Calculated properties

With r2SCAN+rVV10, we obtain for a wurtzite Al0.67Sc0.33N(0001) thin-film capacitor with its top and bottom W(110) electrodes shorted together (8 cation planes thick, ordered alloy with zigzag chains of the rarer cation, bcc W strained to fit the film, abrupt single-domain model, with 2/3 N added for each outermost cation at its top interface, polarized toward the top interface) (remark: not checked against measurements; includes any change in the interface's reconstruction) an energy relative to the stoichiometric interface (N2 reference at 0 K, uncorrected) of -2.20 eV per N added.
With r2SCAN+rVV10, we obtain for the TiN/AlN/TiN stack in short circuit ((0001)-oriented wurtzite film, Ti-terminated (111) electrodes) (8 cation planes thick, rock-salt TiN strained to fit the film, abrupt single-domain model, with 2/3 N added for each outermost cation at its top interface, polarized toward the top interface) (remark: not checked against measurements; includes any change in the interface's reconstruction) an energy relative to the stoichiometric interface (N2 reference at 0 K, uncorrected) of -2.84 eV per N added.